Ru [Fm-3m], in compression along [100], other stresses relaxed
functional: RPBE
remark: not checked against measurements; in r2SCAN an instability sets in before the peak
compressive σ_ideal (Cauchy stress, first peak): 44.4 GPa
engineering compressive strain at the ideal compressive strength: 14.5 %